DFT results

Hf2CrN3 [P-3m1] by rSCAN => theoretical bandgap energy 0.0 eV